Computed values

orthorhombic Sn₂S₃Se (Fmm2), at a pressure of 12 GPa | HSE06+D3(BJ) | computed bandgap: 0.00 eV